{"compound": "bare Mo(110)", "system": "surface Mo atom (bonded to 10 Mo, and to N of the adsorbate; 0.1 Å above the adsorbate-free surface's top heavy atom; one of 3 alike) beside reacted Ta(NMe2)5 (split into C8H24N4Ta (on Mo) and C2H6N (on Mo)), coverage 0.89 per nm²", "method": "PBEsol ΔSCF on r2SCAN+rVV10 geometries", "remark": "its lab check passed, but had no case like this; other products may be lower", "BE(Mo 3d5/2) relative to the Fermi edge with single-line experimental calibration [eV]": 227.72, "Mo 3d5/2 BE shift from the substrate signal [eV]": -0.18}